Simulation summary

- amorphous InGaZnO4 of low density (4.75 g/cm³), In atom (bonded to 5 O; 3.82 Å from the defect) at an O vacancy holding one H (charge +1; as H on metal; the missing O was bonded to 2 In and 1 Ga; nearest metals Ga at 1.7 Å, In at 2.1 Å, Zn at 3.3 Å, In at 3.4 Å and In at 3.6 Å): r²SCAN (remark: not checked against measurements; a learned potential made the glass; includes a lasting rearrangement of the glass; without the cell's charged background, about 0.2 eV higher per unit of positive charge; with the core hole its sign may differ) initial-state In 1s core-level binding energy shift relative to the In average in the defect-free film 0.00 eV, initial-state In 1s core-level binding energy shift relative to the same atom in the defect-free structure 0.07 eV